α-Al2O3, Sb replacing Al (Sb_Al), charge -3, spin 1/2, about C1 symmetry, nucleus: Al with 6 O at 1.82 to 1.99 Å, 4.65 Å from the atom with the most spin by DD-PBE0 on HSE06 geometries (remark: this charge is never the stable one; the isotropic part lacks core polarization) → ²⁷Al isotropic hyperfine coupling constant 29.6 MHz, b(²⁷Al) = (A∥ − A_iso)/2 1.56 MHz